DFT results

At the r2SCAN meta-GGA level, O grain-boundary diffusion in fcc Cu along the Σ5 (310)[001] symmetric tilt boundary (remark: this method missed its lab check) shows a segregation energy relative to the most stable site in bulk Cu (negative = favourable) of -1.06 eV.